With PET-OMAD-S (machine-learned potential), we obtain for trigonal ordered CdSe0.75Te0.25 (P3m1) (ε_biax = +1.2% in the (0001) plane) a volume of 30 Å^3/atom.
Calculations on monoclinic ordered Ge1.5Si1.5N4 (Cc) (ε_biax = +1% in the (100) plane) with PBE yield a volume of 12 Å^3/atom.
Calculations on hexagonal YSc (P-6m2) with SCAN yield a volume of 29 Å^3/atom.
With optB88-vdW, we obtain for tetragonal InScPI (P4mm) a volume of 31 Å^3/atom.
Calculations on monoclinic ordered Mo0.5W0.5S2 (C2/m) (ε_biax = -1% in the (100) plane) with PBE+D3(BJ) yield a volume of 17 Å^3/atom.
Calculations on tetragonal ZrNbCN (P4/mmm) (ordered P4/mmm structure with 33% unlike-atom pairs) with PET-OMAD-S (machine-learned potential) yield a volume of 11 Å^3/atom.
Calculations on monoclinic ordered Ge0.5Si2.5N4 (Pm) ([010] axis strained uniaxially by +1%) with r2SCAN yield a volume of 11 Å^3/atom.
With PBEsol, we obtain for tetragonal ordered In0.125Al0.875N (P4/mmm) (ε_biax = +2% in the (001) plane) a volume of 9 Å^3/atom.